Calculated properties

According to r2SCAN on HSE06 geometries, F on O's site next to P on Si's site in α-quartz SiO2 (P3221) (charge +1, spin 1/2, about C1 symmetry, nucleus: O with 2 Si at 1.61 to 1.62 Å, 3.32 Å from the atom with the most spin) (remark: this charge is never the stable one; in a test radical the isotropic part was over 25% off the all-electron value) has an isotropic ¹⁷O hyperfine coupling a of -3.53 MHz and an axial ¹⁷O hyperfine coupling b (A∥ = a + 2b) of -1.19 MHz. At the LAK on r2SCAN geometries level, a Zn atom (bonded to 3 O; to 4 O without the defect; 1.70 Å from the defect) at an O vacancy (charge 0; the missing O was bonded to 4 Zn; nearest metals Zn at 1.6 Å, Zn at 1.7 Å, Zn at 1.7 Å, Zn at 1.9 Å and Zn at 3.7 Å) in amorphous Ga-Zn-O with Ga:Zn = 1:5 (remark: such values missed their lab check; a learned potential made the glass; the sign means little, as η is near 1) shows a quadrupole coupling C_Q of ⁶⁷Zn of 16.6 MHz. According to rev-vdW-DF2, Ir(CH2CHCCH2)Cp adsorbed on Ir(111) has a net Bader charge on the adsorbate of 0.04 e, a work function change on adsorption (one adsorbate per 1.61 nm²) of -1.28 eV and a highest harmonic wavenumber of the adsorbate of 3159 cm-1. According to ωB97M(2)//PBE0-D3(BJ), the gas-phase reaction Zn(acac)2(NHMe2) → Zn(acac)2 + HNMe2 (acac: acetylacetonato) (remark: not checked against measurements) has a bond dissociation enthalpy at 298 K of 54.0 kJ/mol. According to rev-vdW-DF2, SiN(CH3)2 on Co/Si-terminated CoSi(100) (remark: this method missed its lab check) has a formation energy (against CH4(g), NH3(g), SiH4(g) and H2(g)) of 0.65 eV. According to HSE06-D3//r2SCAN+rVV10, the SO2/m-HfO2(-111) adsorption system, fluorinated surface with 18.3 fluorine atoms/nm² (associative (non-dissociative) adsorption at 0.76 nm⁻²) (remark: not checked against measurements; the surface is metastable, as it has a lower form; a bond of the surface opens) has an adsorption energy (negative if bound) of -0.70 eV. At the r2SCAN-D4//ωB97X-D3(BJ) level, the gas-phase dissociative electron attachment e⁻ + iPr-amd → (CH3)2CHNCNCH(CH3)2⁻ + CH3 (parent molecule: the neutral radical of the N,N'-diisopropylacetamidinato ligand) (remark: not checked against measurements) shows a thermochemical threshold energy at 0 K of 1.24 eV. According to DFT-r2SCAN, a threefold-coordinated Si atom with one dangling bond and three C neighbours, near the interface between SiO2 and 4H-SiC(1-100) (0.3 Å into the 4H-SiC from interface 2, total charge 0, reaction: Si• + H2 → Si-H + H) (remark: one path at one site in one model; a doubtful saddle; no saddle lies above both ends; the same calculation in HSE06 missed its lab check) has a forward barrier of 0.75 eV. According to DFT-PBEsol, a 4-atom Ta cluster on bare θ-TaN(0001), ending in Ta (energetically preferred flat adsorption geometry) has a shortest Ta-Ta distance within the cluster of 2.54 Å, a shortest distance to a surface Ta atom of 2.64 Å, a net Bader charge on the cluster of -0.44 e, a net Hirshfeld spin moment on the cluster of 0.0 μB and an adhesion energy against the free cluster frozen in this shape (positive if bound) of 17.20 eV. At the LAK on r2SCAN geometries level, a Ga atom (bonded to 4 O; 3.40 Å from the defect) at interstitial H (charge +1; as a hydroxyl; nearest metals In at 2.4 Å, In at 2.6 Å, Ga at 2.9 Å, Ga at 3.0 Å and Zn at 3.2 Å) in low-density a-InGaZnO4 (ρ = 5.24 g/cm³) (remark: such values missed their lab check; a learned potential made the glass) shows a quadrupole coupling C_Q of ⁷¹Ga of 24.0 MHz. At the DFT-PBEsol level, wurtzite Al0.67Sc0.33N with B on 8.33% of the cation sites ((0001) film at 0% biaxial strain, one quasi-random Al28Sc16B4N48 cell, uniform polarization reversal through the layered hexagonal structure) (remark: the same calculation in r2SCAN+rVV10 missed its lab check; real films switch at far lower fields) shows an intrinsic coercive field from the path's steepest slope (forward) of 19.0 MV/cm and an intrinsic coercive field from the path's steepest slope (backward) of 25.1 MV/cm. According to r2SCAN-D4/SMD//B3LYP-D4 with no outer waters, the aqueous conversion of [RuOF3(OH)(H2O)] (distorted octahedral, singlet) to [RuOF3(OH)(H2O)] (octahedral, triplet) (remark: not checked against measurements) has a standard Gibbs energy change at 25 °C of -8.6 kJ/mol. At the DFT-r2SCAN level, regular network Zn-O bond near the interface of a-In3GaZn2O8 with an a-HfO2 overlayer (0.4 Å into the amorphous HfO2 from interface 2, total charge 0, reaction: Zn-O + H2 → Zn-H + H-O) (remark: one path at one site in one model; the bonds that change differ from those named; not checked against measurements) shows an energy of the initial state relative to the neutral site alone and H2 in the gas of 0.85 eV, an energy of the transition state relative to the neutral site alone and H2 in the gas of 1.71 eV and an energy of the final state relative to the neutral site alone and H2 in the gas of 0.91 eV. According to ωB97X-D3(BJ), gaseous TeO2Cl2⁻ (doublet, anion of: dichlorodioxotellurium) has a Hirshfeld charge on the Te atom of 0.51 e, a least positive Hirshfeld charge on one O atom of -0.49 e, a most positive Hirshfeld charge on one O atom of -0.24 e, a Hirshfeld charge on each Cl atom of -0.39 e, a Hirshfeld spin population on the Te atom of 0.01 and a lowest Hirshfeld spin population on one O atom of -0.02. At the r2SCAN+rVV10 level, antipolar orthorhombic ZrO2 (Pbca) with 6.25 cat.% Y, 6.25 cat.% Gd and charge-compensating oxygen vacancies (3.12% of O sites) (zero external stress, random alloy modelled by one Zr28Y2Gd2O62 SQS) (remark: not checked against measurements; a more distorted form of the stress-free polar phase is lower) shows an energy relative to the polar Pca21 phase of -20.6 meV per formula unit. According to scalar-relativistic r2SCAN, the Be–V pair (neutral atoms, isolated) (lowest-lying state found, taken as positive with the positive pole at V) has a dipole moment (0.07 Å apart) of 1.45 D, a dipole moment (0.1 Å apart) of 1.42 D, a dipole moment (0.125 Å apart) of 1.27 D, a dipole moment (0.15 Å apart) of 1.12 D, a dipole moment (0.2 Å apart) of 1.75 D and a dipole moment (0.25 Å apart) of 2.21 D. At the DFT-r2SCAN level, an O vacancy holding one H (charge +1) in amorphous In-Ga-O with In:Ga = 1:5 (remark: not checked against measurements; a learned potential made the glass; without the cell's charged background, about 0.2 eV higher per unit of positive charge; with the core hole its sign may differ; some sites include a lasting rearrangement of the glass) shows an initial-state O 1s binding-energy shift (averaged over the O within 4 Å of the defect, relative to the same atoms without it, mean over 6 sites) of 0.19 eV, an initial-state O 1s binding-energy shift (averaged over the O within 4 Å of the defect, relative to the same atoms without it, lowest of 6 sites) of 0.03 eV and an initial-state O 1s binding-energy shift (averaged over the O within 4 Å of the defect, relative to the same atoms without it, highest of 6 sites) of 0.33 eV. According to PBEsol ΔSCF on r2SCAN+rVV10 geometries, a surface Si atom (bonded to H, Si and Ge, and to C of the adsorbate; 0.1 Å above the adsorbate-free surface's top heavy atom) beside reacted AlMe3 (split into C2H6Al (on Ge) and CH3 (on Si)) on (100)-oriented Si0.5Ge0.5 in the 2×1 dimer reconstruction with one chemisorbed H at every dimer atom (adsorbed at a surface density of 0.82 × 10¹⁴ per cm²) (remark: its lab check passed, but had no case like this; one random arrangement of the alloy; other products may be lower) has a core-level Si 2p3/2 binding energy (from the vacuum level of the adsorbate-free surface, calibrated to one measured line) of 104.67 eV and a core-level Si 2p3/2 binding-energy shift (relative to the substrate's own line) of 0.59 eV. At the optB88-vdW//rev-vdW-DF2 level, the H-elimination step cyclo[C(CCH)CCHCHCH]* → cyclo[C(CC)CCHCHCH]* + H* on a NiAl(110) slab with Al/Ni termination (remark: the same calculation in rev-vdW-DF2 missed its lab check) shows an activation barrier from the adsorbed reactant of 1.03 eV. At the DD-PBE0 level, oxygen vacancy in amorphous indium–gallium–zinc oxide (In:Ga:Zn atomic ratio 1:1:4) (independent structural model 3 with 156 atoms) (remark: a learned potential made the glass; not checked against measurements) shows a transition level below conduction band (+2/0, between each charge's most stable site) of 0.39 eV. According to r2SCAN-D4//ωB97X-D3(BJ), the gas-phase abstraction reaction of H atoms with VCl4 to give VCl3 and HCl (remark: the same calculation in ωB97M-V missed its lab check on transition metals' reaction enthalpies) has a reaction enthalpy at 298 K of -95.2 kJ/mol. According to r2SCAN with HSE06 band edges, a Hf_Ga center in β-Ga2O3 (Wyckoff position 4i, 6-fold coordinated by O at 2.00 Å on average, chemical potentials chosen to minimize the formation energy, μ_Hf = -4.68 eV and μ_Ga = -0.17 eV referenced to the elements) (remark: not checked against measurements) has a formation energy with Fermi level at valence band top (charge +1) of -2.70 eV and a formation energy with Fermi level in mid gap of -0.60 eV. According to DFT-HSE06, near-interfacial V_O in an amorphous HfO2/SiO2 bilayer, both layers amorphous (mixed Hf/Si coordination (1 Hf, 1 Si), 0.3 Å inside a-HfO2 from interface 1) (remark: one site in one model; a metastable level; this method missed its lab check) has a vertical level above valence band of amorphous HfO2 (charge +1 to 0) of 4.13 eV, a relaxation energy after the vertical transition (charge +1 to 0) of 1.80 eV, a vertical level above valence band of amorphous HfO2 (charge 0 to +1) of 0.74 eV, a relaxation energy after the vertical transition (charge 0 to +1) of 1.59 eV and a mass-weighted displacement ΔQ between the charge states (+1/0) of 4.7 amu^½ Å. At the r2SCAN+rVV10 level, (3-aminopropyl)triethoxysilane adsorbed on TiN(111), with a full layer of O in the places of the next N (associative (non-dissociative) adsorption at 0.68 nm⁻²) (remark: an idealized termination; a bond of the surface opens) shows a net Bader charge on the adsorbate of 0.22 e and a work function change on adsorption of -1.72 eV. According to B2GP-PLYP-D3(BJ)//ωB97X-D3(BJ), the gas-phase dissociative ionization e⁻ + MoO2Cl(OtBu) → MoO2Cl + OtBu⁺ (rearranged) + 2 e⁻ (remark: not checked against measurements) has a thermochemical threshold energy at 0 K of 10.43 eV. At the r2SCAN+rVV10 level, an inhibitor layer of acetone (bound by acetone → C3H5O* + ½ H2) on pristine Cu(111) (slab cell with a surface area of 1.48 nm²) (remark: this method missed its lab check on layers' densities and losses; the full layer is unfavourable at 200 °C and 100 Pa) shows a reaction energy per added molecule (from 4 to 4.7 per nm²) of -0.12 eV and a reaction energy per added molecule (from 4.7 to 5.4 per nm²) of 0.86 eV. According to RPBE ΔSCF on r2SCAN+rVV10 geometries, a Cl atom (bonded to 3 Rh of the surface) of reacted BCl3 (split into BCl2 (on Rh) and Cl (on Rh)) on bare Rh(111) surface (adsorbed at a surface density of 1.01 × 10¹⁴ per cm²) (remark: its lab check passed, but had no case like this; other products may be lower) has a core-level Cl 2p3/2 binding energy (from the Fermi level, calibrated to one measured line) of 198.71 eV. At the r2SCAN with HSE06 band edges level, Si on O's site in Cu2O (Pn-3m) (remark: spin-orbit coupling matters here, and is left out; a charge may not be stable) shows a transition level above valence band (+2/+1) of 0.22 eV and a transition level below conduction band (+2/+1) of 1.81 eV. At the HSE06 (partly with r2SCAN force constants) + T-matrix and Boltzmann transport level, a C_i center in corundum (Al2O3) (charge state +4, free-carrier scattering neglected, defect concentration 1 × 10²⁰ cm⁻³, directionally averaged) (remark: the same calculation in r2SCAN missed its lab check on dopants that give free carriers; the defect's scattering is probably a little low) shows a lattice thermal conductivity at 300 K (free paths limited by boundaries to 20 nm) of 9.57 W/(m K), a lattice thermal conductivity at 300 K (free paths limited by boundaries to 100 nm) of 15.1 W/(m K) and a lattice thermal conductivity at 300 K (free paths limited by boundaries to 1000 nm) of 22.7 W/(m K). At the DFT-r2SCAN level, the hcp Ru(0001) / Si-terminated fluorite CoSi2(111) junction (layers bottom-up, 16:9 surface cells, max. strain 2.1%, close-packed directions parallel) (remark: this method missed its lab check; an idealized interface) shows a work of adhesion (between the lower Ru and the upper CoSi2) of 3.92 J/m². At the r2SCAN+rVV10 level, an MFM capacitor at 0 V (ferroelectric: Pca21 Hf0.5Zr0.5O2 (001), both electrodes: Ir (001)) (8 cation planes thick, ordered alloy, fcc Ir strained to fit the film, abrupt single-domain model, polarization counted from cubic fluorite, at the interface that the polarization points toward) (remark: not checked against measurements; the electrode is strained by up to 7.4%; an electrode reconstructed) shows an areal density of contacts from the film's Hf to the electrode's Ir of 15.1 per nm², a shortest length of contacts from the film's Hf to the electrode's Ir of 2.92 Å and a mean length of contacts from the film's Hf to the electrode's Ir of 3.03 Å. At the DFT-HSE06 level, interstitial Se inside the layer in free-standing monolayer MoSSe (Janus 2H) (remark: the same atoms are lower as another defect; such sites, shapes and spins missed their lab check) shows a net spin moment (charge +2) of 0.0 μB, a net spin moment (charge +1) of 1 μB and a net spin moment (charge 0) of 0.0 μB.